Crystal, Symmetry, System, Functional, Remark, Static dielectric constant
LiSn2I5, C2, "+2% uniaxial strain along [100], other dimensions held", PBEsol, -, 30
Bi2In2SO5, "P1, #1", -, PBEsol, -, 29
La4Ti3O12, "R-3, #148", "+2.4% biaxial strain in (11-20), no Poisson relaxation", PBEsol, -, 128
Cs2PdH4, P42/mnm, +3.6% uniaxial strain along [001], r2SCAN+D3(BJ)-ATM, -, 6
Cs2AgIrCl6, "P-3m1, #164", -, r2SCAN, -, 6
CaTlO6I, P312, -, r2SCAN+D3(BJ)-ATM, -, 12
Na2AlGaTe4, "I-42m, #121", -, r2SCAN+D3(BJ)-ATM, doubtful, 15
Al3InAs4, "P-43m, #215", external pressure of 1.5 GPa, PBEsol, -, 12
Cu2ZnCl4, P-42m, -, r2SCAN+D3(BJ), -, 6
CaTeO4, "P2/c, #13", in the unit cell of CaWO4, PBEsol, -, 11
MgSc2GeN4, "I-42m, #121", in the unit cell of MgSc2SiN4, r2SCAN, -, 10
Na3TeF, "Pm-3m, #221", -, r2SCAN+D4, -, 9
Na2LaScSeS3, "Pm, #6", "+2% biaxial strain in (010), no Poisson relaxation", PBEsol, -, 20
LiBiOSe, "P4/nmm, #129", "(001) biaxial strain, ε = -1.5%", r2SCAN+D3(BJ), -, 53
Rb2InGaH4, "Amm2, #38", -, PBEsol, doubtful, 10
Zn4SeS2Te, "I-4, #82", "(100) biaxial strain, ε = -1%", r2SCAN, -, 9
Ga2AlAs3, C222, -, PBEsol, doubtful, 14
CsNaZn2P2, "P-3m1, #164", -, PBEsol, doubtful, 15
LaYO2Se, "I4mm, #107", -, r2SCAN+D3(BJ), -, 25
LaInTe2, R3m, +1% uniaxial strain along [11-20], PBEsol, doubtful, 27
InAl4As4Sb, "I-4m2, #119", in the unit cell of GaAl4As4Sb, r2SCAN, -, 11
Be2SrAs2, "P-3m1, #164", -, PBEsol, doubtful, 16
La4O2TeS3, "Cm, #8", -, r2SCAN, -, 24
CaZrGeO5, P-1, -, PBEsol, -, 17
InSnF5, Immm, -, PBEsol, -, 11
delafossite YCuO2, R-3m, -, r2SCAN+D3(BJ)-ATM, -, 10
Ga3BP3Sb, "Amm2, #38", -, r2SCAN+D3(BJ), doubtful, 12
AlScN2, "C2/m, #12", "(100) biaxial strain, ε = -1.5%", r2SCAN, -, 40
VRhGe, "F-43m, #216", -, PBEsol, doubtful, 45
K3VO8, I-42m, -, r2SCAN, -, 9
CsRbK2OI2, I4mm, -, N12, -, 7
ZrPd2O6, "P-31m, #162", -, r2SCAN, -, 23